ωB97X-D3(BJ) run on gas-phase ligand exchange Ir(MeCp)(chd) + Al(CH3)3 → Ir(CH3)(chd) + Al(MeCp)(CH3)2, chd: 1,3-cyclohexadiene finished: Ir-C distance (reacting bond in the first reactant) = 2.18 Å, Ir-C Mayer bond order (reacting bond in the first reactant) = 2.12, Hirshfeld charge on the Ir in the first reactant = 0.15 e, Al-C distance (reacting bond in the second reactant) = 1.96 Å, Al-C Mayer bond order (reacting bond in the second reactant) = 1.05, Hirshfeld charge on the Al in the second reactant = 0.59 e
ωB97X-D3(BJ) run on product complex of the gas-phase silylation IrCp(CO)2 + SiH4 → Ir(SiH3)(CO)2 + CpH, S = 0 finished: Ir-C distance (bond that the reaction breaks) = 2.15 Å, Ir-C Mayer bond order (bond that the reaction breaks) = 1.99, H-Si distance (bond that the reaction breaks) = 4.87 Å, H-Si Mayer bond order (bond that the reaction breaks) = 0.00, Ir-Si distance (bond that the reaction forms) = 2.38 Å, Ir-Si Mayer bond order (bond that the reaction forms) = 0.80
ωB97X-D3(BJ) run on post-reaction complex of the silylation Ir(CH₂CHCH₂)(CO)₃ + SiH₄ → Ir(SiH₃)(CO)₃ + CH₃CHCH₂ in the gas phase, S = 0 finished: Ir-C distance (bond that the reaction breaks) = 2.17 Å, Ir-C Mayer bond order (bond that the reaction breaks) = 1.21, H-Si distance (bond that the reaction breaks) = 4.68 Å, H-Si Mayer bond order (bond that the reaction breaks) = 0.00, Ir-Si distance (bond that the reaction forms) = 2.42 Å, Ir-Si Mayer bond order (bond that the reaction forms) = 0.77
ωB97X-D3(BJ) run on gaseous Ir(CNMe)⁺, triplet, cation of: (methyl isocyanide)iridium finished: Ir-C distance (center to ligand) = 1.897 Å
ωB97X-D3(BJ) run on gaseous Ir(CO)(PF3)⁺, singlet, cation of: carbonyl(trifluorophosphine)iridium finished: Ir-C distance = 1.824 Å, Ir-P distance = 2.127 Å, C-Ir-P angle = 88 degrees
ωB97X-D3(BJ) run on transition state of the gas-phase silylation Ir(CH2CHCHCH2)Cp + SiH4 → Ir(CH2CHCHCH2)(SiH3) + CpH, 2-step reaction in the singlet state, step 1 finished: Ir-C distance (bond that the reaction breaks) = 2.16 Å, Ir-C Mayer bond order (bond that the reaction breaks) = 1.51, H-Si distance (bond that the reaction breaks) = 1.51 Å, H-Si Mayer bond order (bond that the reaction breaks) = 0.80, Ir-Si distance (bond that the reaction forms) = 2.99 Å, Ir-Si Mayer bond order (bond that the reaction forms) = 0.20
ωB97X-D3(BJ) run on product complex of the gas-phase silylation Ir(MeCp)(cod) + SiH4 → Ir(SiH3)(cod) + MeCpH, singlet; MeCpH: 1-methylcyclopentadiene, cod: 1,5-cyclooctadiene finished: Ir-C distance (bond that the reaction breaks) = 2.17 Å, Ir-C Mayer bond order (bond that the reaction breaks) = 2.14, H-Si distance (bond that the reaction breaks) = 2.61 Å, H-Si Mayer bond order (bond that the reaction breaks) = 0.00, Ir-Si distance (bond that the reaction forms) = 2.38 Å, Ir-Si Mayer bond order (bond that the reaction forms) = 0.85
ωB97X-D3(BJ) run on product complex for the gas-phase protonolysis reaction Ir(CH₂CHCH₂)(CO)₃ + HCOOH → Ir(HCOO)(CO)₃ + CH₃CHCH₂, S = 0 finished: Ir-C distance (bond that the reaction breaks) = 2.14 Å, Ir-C Mayer bond order (bond that the reaction breaks) = 1.29, H-O distance (bond that the reaction breaks) = 3.36 Å, H-O Mayer bond order (bond that the reaction breaks) = 0.00, Ir-O distance (bond that the reaction forms) = 2.07 Å, Ir-O Mayer bond order (bond that the reaction forms) = 0.52
ωB97X-D3(BJ) run on the transition state of the gas-phase ligand exchange Ir(EtCp)(chd) + Al(CH3)3 → Ir(CH3)(chd) + Al(EtCp)(CH3)2, singlet path, step 1 of 2; chd: 1,3-cyclohexadiene finished: Ir-C distance (bond that the reaction breaks) = 2.18 Å, Ir-C Mayer bond order (bond that the reaction breaks) = 1.36, Al-C distance (bond that the reaction breaks) = 2.00 Å, Al-C Mayer bond order (bond that the reaction breaks) = 0.94, Ir-C distance (bond that the reaction forms) = 2.77 Å, Ir-C Mayer bond order (bond that the reaction forms) = 0.16
ωB97X-D3(BJ) run on gaseous Ir(CNMe)⁻, singlet, anion of: (methyl isocyanide)iridium finished: Ir-C distance (center to ligand) = 1.714 Å
ωB97X-D3(BJ) run on reactant complex of the gas-phase ligand exchange Ir(C2H4)2Cp + AlH3 → IrH(C2H4)2 + AlH2Cp, S = 0 finished: Ir-C distance (bond that the reaction breaks) = 2.20 Å, Ir-C Mayer bond order (bond that the reaction breaks) = 2.07, Al-H distance (bond that the reaction breaks) = 1.61 Å, Al-H Mayer bond order (bond that the reaction breaks) = 0.94, Ir-H distance (bond that the reaction forms) = 3.40 Å, Ir-H Mayer bond order (bond that the reaction forms) = 0.00